First-principles data

At the LDA (VWN) level, GaFe5 (space group #123) shows a calculated energy gap of 0.00 eV.

According to GGA-PBEsol, Hg2SnSiAs4 (space group Ama2) has a ρ of 6.646 g/cm3, an avg. NN distance rNN of 2.489 Å, a lattice constant a of 8.502 Å, a b lattice parameter of 8.436 Å and a lattice parameter c of 11.81 Å.

According to r²SCAN, Cd2SrH6 (space group #12) (remark: doubtful) has an electron effective mass of 0.65 m₀.

According to r²SCAN, Ga3Ru4Mg (space group #166) has a mean density of states in a window of roughly ±0.2 eV centred on EF of 0.981 states/eV per atom.

According to HSE06, GaAg2CoSc4 (space group #166) has a mean density of states in a window of roughly ±0.2 eV centred on EF of 0.518 states/eV per atom.

According to r²SCAN, Cu4Pb2SeSTe4 (space group Cm) has an average nearest-neighbor distance at the 4-coordinate Pb site of 2.863 Å.

At the r²SCAN level, Zn8Ag3 (space group #12) shows a calculated energy gap of 0.00 eV.

According to PET-OMat-S+D3(BJ) (machine-learned potential), Al2Ga2Sc3N7 (space group #160) (+2.4% [11-20] uniaxial strain) has an atomic volume of 10.0 A^3/atom.